First-principles data

thallium uranium fluoride (TlUF6) [R-3] by SevenNet-0 (machine-learned potential) → shear modulus (VRH average) 5.19 GPa, VRH Young's modulus 13.83 GPa, elastic modulus C11 28.85 GPa, elastic modulus C12 15.55 GPa, elastic modulus C13 5.75 GPa, elastic modulus C33 18.83 GPa